Computed values

Within HSE06, nitrogen-site carbon in tetragonal La2PtN2 [I4/mmm] (site fraction 1/10) is found to have a theoretical widest gap near the Fermi level of 0.274 eV and a theoretical gap between filled and empty levels of 0.000 eV.
Within OFR2, C15 TiCo2 [Fd-3m] is found to have a density of states within about 0.4 eV of the Fermi level of 1.395 states/eV per atom.
triclinic AuSbS2 [P-1] was studied in PBEsol (remark: without LO-TO splitting), where its highest zone-center phonon equals 391 cm-1.
A neutral tantalum vacancy in orthorhombic TiTaB3 [Cmcm] (50-atom host supercell, chemical potentials taken from the elemental phases) was studied in TM (remark: doubtful: it includes the strain energy of another functional's geometry), where its formation energy equals 5.33 eV.
Within SevenNet-l3i5 (machine-learned potential), orthorhombic Rh4Cu3NiAl4 [Amm2] (remark: doubtful) is found to have an energy of mixing from RhCuAl and RhNiAl in the Fmmm structure of 10.71 meV/atom.
Yttrium-site hafnium (site 1 of 2) in triclinic LaY2Sc3O9 [P1] (site fraction 1/4) was studied in PBEsol (remark: doubtful: it relaxed to a cell whose proportions differ from the given one's by over 8%), where its theoretical widest gap near the Fermi level equals 3.155 eV and its theoretical gap between filled and empty levels equals 0.000 eV.
A (001) surface slab of RhNbO4 (approximately 13 Å thick, indexed in the unit cell of the ordered structure) was studied in PBEsol, where its electron affinity equals 5.64 eV.
Within r2SCAN, the (100) tetragonal BaPt2Al2 surface [P4/nmm] (thickness t = 4.4 Å) is found to have a density of states within about 0.2 eV of the Fermi level of 0.371 states/eV per atom.
the (010) orthorhombic TiPt2 surface [Immm] (thickness t = 7.5 Å) was studied in PBEsol, where its work function equals 4.60 eV.
tetragonal Sc2ZnAl [P4/mmm] was studied in PET-MAD-S 1.6 (machine-learned potential), where its lowest optical phonon at the zone centre (negative if imaginary) equals 148.2 cm⁻¹.
the (110) cubic ZrAuIn surface [F-43m] (thickness t = 11.3 Å) was studied in HSE12s, where its theoretical band gap equals 0.00 eV.
Within r2SCAN, Ca2Rh3As [R-3m] is found to have a density of states within about 0.4 eV of the Fermi level of 0.502 states/eV per atom.
Indium-site germanium (next to 1 P and 3 Sb) in rhombohedral In2Al3P3Sb2 [R3m] (site fraction 1/8) was studied in r2SCAN, where its substitution energy equals 0.94 eV.
Within PBEsol, cubic NbW3 [Fm-3m] is found to have a density of states within about 0.2 eV of the Fermi level of 0.401 states/eV per atom, a mean Fermi velocity of 8.011 10⁵ m/s, a shear modulus (Hill average) of 130.1 GPa, a Young's modulus (Hill average) of 339.1 GPa, an elastic constant C11 of 494.1 GPa and an elastic constant C12 of 184.7 GPa.
Within SOGGA, tin-site cadmium in tetragonal NiCuSn4 [P4/mmm] (site fraction 1/16) (remark: doubtful: it includes the strain energy of another functional's geometry) is found to have a substitution energy of 0.00 eV.
monoclinic HfZrSi4C6 [Cm] was studied in HSE06, where its mean distance from Zr to its 4 nearest neighbours equals 2.176 Å and its mean distance from Hf to its 4 nearest neighbours equals 2.158 Å.